Q: What does r²SCAN+rVV10//rev-vdW-DF2 give for C2H5 adsorbed on Ru(0001) precovered with 1.9 (MeCp) per nm² (1.59 nm² cell) (remark: the same calculation in rev-vdW-DF2 missed its lab check on clean surfaces; the clean surface's cell may differ in width)?
A: The change in adsorption energy relative to the clean surface (positive = weaker binding) is 0.20 eV.